DFT results

We ran vdW-DF3-opt1 on Y2H2SeS3 [Pm, #6] (-1.5% uniaxial strain along [010]) and found that its theoretical E_g is 1.7 eV.
When 1T-ZrTe2 (+4.5% uniaxial strain along [1-100], other dimensions held) is calculated with rVV10, the minimum optical phonon frequency ω_min at the Γ point (imaginary modes negative) is 92.63 cm-1.
When Ra2SrBr6 [P-62m, #189] is calculated with AM05, the theoretical direct gap E_g,dir is 3.675 eV.
When NaInSe2 [C2, #5] (on the lattice of NaInS2) is calculated with PBEsol (remark: doubtful), the mean electronic dielectric constant ε_∞ is 7.057 and the polarization-averaged long-wavelength refractive index is 2.657.